Computed values

optPBE-vdW run on TaW3S4Te4 in Pm (remark: doubtful: it includes the strain energy of another functional's geometry) finished: E_form = -0.49 eV atom⁻¹
SG4 run on Ge2MoZr2 in P4/mbm finished: E_form = -0.80 eV atom⁻¹
PET-OMat-S (machine-learned potential) run on Hf2Fe6B in Fm-3m finished: E_form = -0.18 eV atom⁻¹
r²SCAN run on C2GaMo3 in P63/mmc finished: E_form = -0.06 eV atom⁻¹
GGA-PBEsol run on Ag2GaO4Ti in C2/m finished: E_form = -1.65 eV atom⁻¹
HSE run on Al15La3O37Zr5 in Cc finished: E_form = -3.18 eV atom⁻¹
vdW-DF3-opt2 run on Br2Sr in P63/mmc finished: E_form = -2.30 eV atom⁻¹ [expt.: Br2Sr (P4/n): formation enthalpy = -717.6 kJ/mol (298 K)]
r²SCAN run on AgCa4O5 in I4/m finished: E_form = -2.61 eV atom⁻¹